HSE06 gives Na2RuSbO6 (R-3) a calculated energy band gap of 2.36 eV.